## Ruddlesden-Popper phase Sr₃Ti₂O₇, (001) film at +3% biaxial strain, space group Cmc21
r2SCAN+rVV10 results
remark: not checked against measurements
normalised weight w_O at the valence band edge: 0.98
Ti character of the CBM: 0.88
O character of the CBM: 0.08